rev-vdW-DF2//r²SCAN+rVV10 gives the reaction H* + H* → H2(g) (recombinative desorption) at the two atoms of one dimer (Ge-H and Ge-H) on otherwise clean Si<sub>0.75</sub>Ge<sub>0.25</sub>(001)-(2×1) strained to the Si lattice constant (−1.0%) (surface supercell of 2.36 nm²) (remark: not checked against measurements; one random arrangement of the alloy; other bonds change too; the surface rearranged as it relaxed) a reaction energy (to the separated products) of 0.90 eV, a reaction energy (to the adsorbed products, before desorption) of 0.83 eV and a desorption energy of the gaseous product of 0.07 eV. r²SCAN+rVV10 gives the reaction O-H* + HfCl4 → O-HfCl3* + HCl on (0001) facet of hexagonal La<sub>2</sub>O<sub>3</sub> bearing 10.0 hydroxyl (OH) groups per square nanometer (supercell area of 1.20 nm²) (remark: not checked against measurements; other bonds change too; the slab has a lower form; the surface has many forms, and lower ones may exist) a reaction energy (from the separated reactants to the adsorbed products) of -2.73 eV, a reaction energy (from the separated reactants to the separated products) of -2.14 eV and a desorption energy of the gaseous product of 0.58 eV. HISS gives an N vacancy near the interface of Si3N4 on the polar faces of Al0.25Ga0.75N (3.3 Å into the Al0.25Ga0.75N from interface 2, the N face, (000-1), of Al0.25Ga0.75N against Si3N4, at a site bonded to 1 Al + 3 Ga, Fermi level at the VBM of Al0.25Ga0.75N, against N2 molecules) (remark: one site in one model; not converged with the cell's size; not checked against measurements) a formation energy (charge +3) of -1.95 eV. rev-vdW-DF2//r²SCAN+rVV10 gives the reaction O-H* + Ru(tmm)(CO)3 → O-Ru(CO)3(tmm·H)* (Ru(tmm)(CO)3 = tricarbonyl(trimethylenemethane)ruthenium) at a full inhibitor layer of bis(dimethylamino)dimethylsilane (bound by SiMe2(NMe2)2 + H* → SiC4H12N* + C2H7N; 1.9 per nm²) on disordered RuO2 layer on Ru(0001), with 3.8 OH per nm² (a model of ruthenium's native oxide) (1.57 nm² cell) (remark: not checked against measurements; its electronic state is in doubt; one patch of a glass that a learned potential made; other bonds change too) a reaction energy (from the separated reactants to the adsorbed products) of 0.92 eV. r²SCAN+rVV10 gives C<sub>2</sub>H<sub>2</sub>(ads) on TiN(111) with NH termination, one NH on every next nitrogen lattice site (intact molecule, surface coverage 1.08 nm^-2) (remark: an idealized termination; some Bader basins are ill defined) a net Bader charge on the adsorbate of 0.74 e. rev-vdW-DF2 predicts that the reaction CH<sub>2</sub>CHCCH<sub>2</sub>* + O* → CH<sub>2</sub>CHCCH* + OH* on the Mo(110) surface (remark: this method missed its lab check; a lower path, on which other bonds change too, may exist) has an activation barrier from the separately adsorbed reactants of 1.57 eV. ωB97M-V//ωB97X-D3(BJ) predicts that the gas-phase dissociative ionization e⁻ + PH2(OMe) → PH(OMe) + H⁺ + 2 e⁻ (remark: not checked against measurements) has a thermochemical threshold energy at 0 K of 16.76 eV. r²SCAN + a Boltzmann size-effect model predicts that rock-salt LuS [Fm-3m] ((001) top surface, current in that plane and perpendicular to [110], single crystal with fully diffuse surfaces) (remark: not checked against measurements; its bulk resistivity comes from a calculation that missed its lab check; the phonons aren't converged) has a thin-film resistivity at 295 K (5 nm thick) of 32.2 μΩ cm, a thin-film resistivity at 295 K (10 nm thick) of 29.1 μΩ cm and a thin-film resistivity at 295 K (20 nm thick) of 27.6 μΩ cm. r²SCAN on HSE06 geometries predicts that a vacancy of C next to a vacancy of C in 3C-SiC [F-43m] (3C polytype, charge +1, spin 1/2, about Cs symmetry, nucleus: C with 4 Si at 1.87 to 1.90 Å, 1.87 Å from the atom with the most spin, mean of 2 alike, the higher in isotropic coupling's size of 2 such) (remark: in a test radical the isotropic part was over 25% off the all-electron value) has an isotropic ¹³C hyperfine coupling a of 31.4 MHz and an axial ¹³C hyperfine coupling b (A∥ = a + 2b) of 5.89 MHz. r²SCAN ΔSCF gives an In atom (with a share of the trapped electrons; neighbours O at 2.16, 2.26 and 2.43 Å; nearest metal Zn at 2.92 Å; 3.52 Å from the defect) at interstitial H (charge -1; as a hydroxyl; nearest metals Ga at 2.4 Å, In at 2.7 Å, Ga at 2.7 Å, In at 2.9 Å and Ga at 3.2 Å) in amorphous InGaZnO4 (cooled at 3 K/ps) (remark: not checked against measurements; a learned potential made the glass; it may ionize in a larger cell; metals trap two of the electrons, and in HSE06 such forms are almost never as stable as charge +1; without the cell's charged background, about 0.2 eV higher per unit of positive charge) a core-level In 3d binding-energy shift (relative to its element's mean in the defect-free film) of -0.47 eV. binary-encounter-Bethe (BEB) theory on Hartree-Fock orbitals with an ωB97M-V threshold gives gaseous Mo(dmae)2 (name: bis(2-dimethylaminoethoxo)molybdenum) (remark: not checked against measurements; Hartree-Fock's electronic state may differ from DFT's; a ground state's spin is unsure) a peak total electron-impact ionization cross section of 33.8 Å² and an electron energy at the peak of the ionization cross section of 79 eV. ωB97M-V//ωB97X-D3(BJ) gives gaseous B(NH3)⁺ (cation of: ammineboron) a ground-state spin multiplicity of 1. ωB97X-D3(BJ) gives the transition state of the gas-phase reaction Si(CH3)3(N(CH3)2) + Si(OH)3(Si(OH)3) → Si(CH3)3(Si(OH)3) + Si(OH)3(N(CH3)2) (singlet path; second reactant: a molecular model of an oxygen vacancy, which is an Si-Si bond; surface modeled: silica) a Si-N distance (forming bond) of 1.85 Å and a Si-N Mayer bond order (forming bond) of 0.78. r²SCAN-D4//ωB97X-D3(BJ) predicts that the gas-phase dissociation Al(SiMe3)Cl → Al(SiMe3) + Cl (remark: not checked against measurements) has a bond dissociation energy at 0 K of 4.37 eV. ωB97M-V//ωB97X-D3(BJ) predicts that the reaction ZnI⁺(g) → Zn⁺(g) + I(g) (remark: not checked against measurements) has a dissociation energy at 0 K of 2.13 eV. LDA predicts that an anatase cell of 8 TiO<sub>2</sub> units with 2 Al and 2 Ta occupying Ti positions (most stable configuration found, fully relaxed cell, C222 symmetry, ideal anatase axes with a ≤ b) (remark: not checked against measurements) has a lattice constant a of 3.736 Å, a lattice constant b of 3.736 Å, a lattice constant c of 9.561 Å and a volume per formula unit of 33.36 Å³.